Calculated properties

Rb$_{2}$TlV$_{2}$F$_{7}$ [No. 139]
functional: r2SCAN+U
formation enthalpy: -2.86 eV/atom